First-principles data

We ran r²SCAN+rVV10 on tetragonal CdRb2F4 (space group I4/mmm, #139) and found that its magnetization M is 0.00 μB/atom.

When monoclinic CrKP2S7 (space group C2, #5) is calculated with r2SCAN meta-GGA, the magnetization M is 0.00 μB/atom.

We ran r²SCAN+rVV10 on BaCa2Br6 (space group Pbcn) and found that its magnetization M is 0.00 μB/atom.

When monoclinic IrMn3Y2Si4 (space group C2/m, #12) is calculated with GGA-PBE, the magnetization M is 0.00 μB/atom.

When orthorhombic ReTaY2N6 (space group Pmn2_1, #31) is calculated with r2SCAN meta-GGA, the magnetization M is 0.00 μB/atom.

We ran r2SCAN meta-GGA on trigonal Mn2PI (space group P-3m1, #164) and found that its magnetization M is 0.00 μB/atom.

We ran r²SCAN+U on monoclinic TaTiO4 (space group Pc, #7) (remark: the magnetic order is undecided) and found that its magnetization M is 0.17 μB/atom.

When orthorhombic MgCu2SiS4 (space group Pmn2_1, #31) is calculated with r²SCANh, the magnetization M is 0.00 μB/atom.

When C15 LaRu2 (space group Fd-3m) is calculated with GGA-PBE, the magnetization M is 0.00 μB/atom.

We ran GGA-PBE on tetragonal Ta2CrO6 (space group P4_2/mnm, #136) and found that its magnetization M is 0.00 μB/atom.

When hexagonal TaKSe3 (space group P6_3mc, #186) is calculated with GGA-PBE, the magnetization M is 0.00 μB/atom.

When orthorhombic AlScSi (space group Cmcm, #63) is calculated with GGA-PBE, the magnetization M is 0.00 μB/atom.